With r²SCAN+U, we obtain for triclinic Mg$_{4}$TiV$_{3}$P$_{16}$O$_{48}$ in P$\bar{1}$ a shear modulus G of 43 GPa and a modulus of elasticity of 107 GPa.
Calculations on tetragonal SrPd$_{4}$Al in P4/mmm with DFT-r2SCAN yield a shear modulus G of 43 GPa and a modulus of elasticity of 113 GPa.
With DFT-r2SCAN, we obtain for orthorhombic W$_{2}$NiPt$_{3}$ in Pmmn a shear modulus G of 139 GPa and a modulus of elasticity of 362 GPa.
Calculations on Zn5InGaO8 in P2/m with DFT-r2SCAN yield a shear modulus G of 51 GPa and a modulus of elasticity of 137 GPa.
Calculations on tetragonal YNi$_{3}$P$_{3}$ in I4/mmm with DFT-PBEsol yield a shear modulus G of 62 GPa and a modulus of elasticity of 162 GPa.
Calculations on monoclinic Cu$_{3}$Cr$_{2}$IrO$_{6}$ in C2/m with DFT-r2SCAN yield a shear modulus G of 51 GPa and a modulus of elasticity of 139 GPa.
With DFT-r2SCAN, we obtain for tetragonal LiRuAl$_{2}$ in P4/mmm a shear modulus G of 85.2 GPa and a modulus of elasticity of 201 GPa.
Calculations on GaTi2VO8 in P2/c with r²SCAN+rVV10 yield a shear modulus G of 68 GPa and a modulus of elasticity of 184 GPa.
Calculations on MoAlGe in Fdd2 with DFT-r2SCAN yield a shear modulus G of 108 GPa and a modulus of elasticity of 269 GPa.
With DFT-r2SCAN, we obtain for hexagonal La$_{6}$PtGa$_{2}$ in P$\bar{6}$2m a shear modulus G of 13 GPa and a modulus of elasticity of 35 GPa.
Calculations on Zr15MoO6N18 in R3 with DFT-r2SCAN yield a shear modulus G of 97 GPa and a modulus of elasticity of 251 GPa.
With DFT-r2SCAN, we obtain for tetragonal Er$_{8}$Os$_{5}$Cu$_{3}$ in P4/mmm a shear modulus G of 57 GPa and a modulus of elasticity of 149 GPa.
With r²SCAN+rVV10, we obtain for MgSnO3 in R3c a shear modulus G of 100 GPa and a modulus of elasticity of 252 GPa.
With DFT-r2SCAN, we obtain for trigonal Ti$_{6}$Hg$_{2}$O$_{3}$ in P$\bar{3}$m1 a shear modulus G of 71 GPa and a modulus of elasticity of 185 GPa.
With r²SCAN+rVV10, we obtain for Rb4LiSc2CuP4 in I222 a shear modulus G of 16 GPa and a modulus of elasticity of 41 GPa.
When TiSi2 (C49, Cmcm) is measured, the Young's modulus is 142 GPa (film, wafer curvature). When TiSi2 (Fddd) is measured, the shear modulus is 115 GPa. With DFT-PBEsol, we obtain for C49 TiSi2 in Cmcm a shear modulus G of 116 GPa and a modulus of elasticity of 273 GPa.